Si(110), with one H on each top Si atom versus amorphous SiO2 with 4.1 OH per nm², initial uptake of BCl3 with no inhibitor, precursor pressure of 10 Pa / transition-state theory on optB88-vdW//r2SCAN+rVV10 (no better than guessing on published processes) (remark: r2SCAN+rVV10 missed its lab check on sticking probabilities; first steps on ideal surfaces, not a film's selectivity; one patch of a glass that a learned potential made; the limits are for a further step that takes 1 s or no time; the slab has a lower form; this approach missed its lab check on selectivity) / lower limit of log10 of the uptake rate on H-terminated Si(110) over that on SiO2 (400 °C): -15.0 / lower limit of log10 of the uptake rate on H-terminated Si(110) over that on SiO2 (500 °C): -13.0 / lower limit of log10 of the uptake rate on H-terminated Si(110) over that on SiO2 (600 °C): -11.5 / upper limit of log10 of the uptake rate on H-terminated Si(110) over that on SiO2 (400 °C): -8.2 / upper limit of log10 of the uptake rate on H-terminated Si(110) over that on SiO2 (500 °C): -7.1 / upper limit of log10 of the uptake rate on H-terminated Si(110) over that on SiO2 (600 °C): -6.2